DFT results

amorphous SiO2 with 4.1 OH groups/nm², C atom (in a molecule with no bond to the surface; bonded to 3 H and C) of intact adsorbed Si(nPr)(OMe)3, at a coverage of 0.69/nm² by HSE06 ΔSCF on r2SCAN+rVV10 geometries (remark: its lab check passed, but had no case like this; one small patch, and a learned potential made the glass; the surface is metastable, as it has a lower form) => C 1s core-level binding energy (CLBE, from the surface's pre-adsorption vacuum level, aligned to one measured peak) 289.47 eV
pristine Ru(0001), C atom (bonded to 3 H and C; one of 3 alike) of intact adsorbed (2,4-dimethylpentadienyl)(ethylcyclopentadienyl)ruthenium, at a coverage of 0.99/nm² by PBEsol ΔSCF on r2SCAN+rVV10 geometries (remark: its lab check passed, but had no case like this; partly dissociated, with a bond stretched by over 18%) => binding energy of the C 1s photoemission line (zero at the Fermi level, calibrated using one measured line) 284.98 eV